compound & case & method & remark & result \\
\hline
the gas-phase dissociation FeH2(CO)⁻ → FeH(CO)⁻ + H & - & ωB97M-V//ωB97X-D3(BJ) & not checked against measurements; spin-contaminated & ΔE$_{diss}$(0 K) 2.75 eV \\
reaction Ta((CH3)3CN)(N(CH3)2)(NH)* → Ta((CH3)3CN)(HN(CH3)2)N* on N-terminated ε-TaN(10-11) & - & RPBE//rev-vdW-DF2 & - & transition-state energy relative to the adsorbed reactant 1.78 eV \\
a-InGaZnO (In:Ga:Zn = 2:3:1) & O atom (bonded to 2 In and 1 Ga; 3.89 Å from the defect) at an O vacancy (charge +2; the missing O was bonded to 2 In, 1 Ga and 1 Zn; nearest metals Ga at 1.7 Å, Zn at 2.1 Å, In at 2.4 Å, In at 2.5 Å and In at 3.5 Å) & DFT-r2SCAN & such values missed their lab check; a learned potential made the glass; includes a lasting rearrangement of the glass & C_Q(¹⁷O) 4.81 MHz; EFG tensor asymmetry 0.15 \\
amorphous In-Ga oxide (In:Ga = 1:2) & In atom (bonded to 5 O at 2.06 to 2.24 Å), defect-free, quenched sample 2 & r2SCAN with semicore states & such values missed their lab check, which had only other elements; a learned potential made the glass & ¹¹⁵In quadrupolar coupling constant C_Q 131 MHz \\